At the r2SCAN+U level, AsMn2O6 (P321) shows a Mn 3d partial density of states at the Fermi level per eV per Mn atom of 0.12, an As 4s partial density of states at the Fermi level per eV per As atom of 0.002, an As 4p partial density of states at the Fermi level per eV per As atom of 0.004 and an O 2p partial density of states at the Fermi level per eV per O atom of 0.034.

According to HSE06, C12H12CdI2N2 (C2/c) has a calculated direct gap Eg^dir of 2.99 eV, a calculated band gap with SOC of 2.99 eV and a calculated smallest same-k valence-to-conduction gap with SOC of 2.99 eV.

According to HSE06, C32H30N6O6V2 (P-1) has a calculated direct gap Eg^dir of 2.94 eV and a calculated band gap with SOC of 2.88 eV.

At the r2SCAN+U+rVV10 level, Br6Fe2I2Li (P-1) shows an effective mass of holes at 5° to the b-axis of 1.6 mₑ and a mh* (4° from c) of 8.2 mₑ.

At the r2SCAN+rVV10 level, RbLiHgS2 (I-4m2) shows a cell volume per atom of 23.8 A^3/atom.

According to r²SCAN, AgAu4BaIn2 (R-3m) has a bulk elastic modulus of 66 GPa.

According to r²SCAN, MgZr5 (Cm) has a g(EF) of 0.97 per eV per atom.

At the r2SCAN+rVV10 shifted to the HSE06 gap level, Au2Cl3 (Fdd2) shows a refractive index na at 589 nm of 3.07, a nb(589 nm) of 2.03 and an index of refraction for c-polarized light (589 nm) of 2.80.

According to r2SCAN+rVV10, Ba3InP3 (Cmce) has a closest In–P contact distance of 2.58 Å and a closest Ba–P contact distance of 3.21 Å.

At the r²SCAN level, Heusler Ru2SnZr shows a closest Ru–Sn contact distance of 2.79 Å and a closest Ru–Zr contact distance of 2.79 Å.

According to r2SCAN+rVV10 shifted to the HSE06 gap, C12H8Cl2N2Pb (C2/c) has a refractive index in the long-wavelength limit of 1.93, an optical dielectric constant of 3.73, a refractive index at 589 nm of 2.02, a static electronic birefringence of 0.457, an optical birefringence at 589 nm of 0.547 and a reciprocal dispersive power of 14.

According to r²SCAN, DyPS4 (I41/acd) has an ab-plane effective electron mass of 1.9 mₑ and an effective mass of electrons along the crystallographic c axis of 1.5 mₑ.

At the r²SCAN level, B4Hf3Mo (Pm) shows a closest B–B contact distance of 1.86 Å, a closest Mo–B contact distance of 2.37 Å and a closest Hf–B contact distance of 2.44 Å.

According to r2SCAN+rVV10 shifted to the HSE06 gap, ClCsI2Pb (P4/mmm) has a n(E ⊥ c) at 589 nm of 2.73 and an index of refraction for c-polarized light (589 nm) of 2.12.

According to r²SCAN, La10Si8N3 (P-62m) has an occupation n_5d per La atom of 1.8, an occupied La 5d band centre relative to EF of -2.49 eV, an occupation n_4f per La atom of 0.2, an occupied La 4f band centre relative to EF of -1.93 eV, an occupation n_3p per Si atom of 2.9 and an occupied Si 3p band centre relative to EF of -2.42 eV.

At the r²SCAN level, Ga4Ir2MgRu (R-3m) shows a bulk elastic modulus of 178 GPa.

At the r²SCAN level, AuInPt2 (P4/mmm) shows an average QTAIM atomic volume of Pt of 18.1 Å³, an average QTAIM atomic volume of Au of 17.4 Å³ and an average QTAIM atomic volume of In of 13.4 Å³.

According to r²SCAN, N3NiTi6 (P21/m) has an average QTAIM atomic volume of Ni of 20.4 Å³, an average QTAIM atomic volume of Ti of 10.9 Å³ and an average QTAIM atomic volume of N of 11.4 Å³.

According to r²SCAN, Na2HgPdF8 (P2/m) has a mean Bader charge on sodium atoms of 0.92 e, a mean Bader charge on mercury atoms of 1.30 e, a mean Bader charge on palladium atoms of 1.92 e and a mean Bader charge on fluorine atoms of -0.63 e.

According to r2SCAN+rVV10, C8H12F6N4O6S2Zn (P-1) has an electron effective mass me* at 3° to [01−1] of 5.8 mₑ.

At the r²SCAN level, CSb2ScY3 (Immm) shows a closest Sc–C contact distance of 2.25 Å, a closest Y–C contact distance of 2.37 Å and a closest Y–Sb contact distance of 3.15 Å.

At the r2SCAN+rVV10 level, Cl6LiNpRb2 (Fm-3m) shows an effective density of states in the valence band at 300 K of 1.1e+21 cm⁻³, a spacing between the uppermost valence band and the next one of like spin of 0.08 eV and an energy spacing ΔE between the α- and β-spin valence-band tops of 2.87 eV.

According to r2SCAN+rVV10, Li8NpTe6 (R-3) has an average QTAIM atomic volume of Li of 4.1 Å³, an average QTAIM atomic volume of Np of 22.0 Å³ and an average QTAIM atomic volume of Te of 53.1 Å³.

At the r²SCAN level, Cu3Ge4La2Ru (P-4m2) shows a worst-axis ρ0λ of 28.8 ×10⁻¹⁶ Ω m².